With DFT (LDA), we obtain for HfZr2Ru3Co3Al3 (Imm2) (remark: doubtful: it includes the strain energy of another functional's geometry) a mixing enthalpy with respect to F-43m HfRuCoAl and F-43m ZrRuCoAl of 0.380 meV/atom.